Ta (#229), Br at a vacancy trap site, Br coordinated by 11 Ta by r2SCAN (remark: not checked against measurements) => E_b of interstitial Br to the vacancy (no ZPE, E_b > 0 for attraction) 4.78 eV, E_bind(Br_i–vacancy) incl. ZPE (attraction positive) 4.81 eV